We ran PET-OMAD-S (machine-learned potential) on GeSi₃ (space group #10) and found that its volume is 21 Å³/atom.